DFT results

[LDA] AlP4Sb3 (space group Pmm2, orthorhombic): calculated band gap = 0.00 eV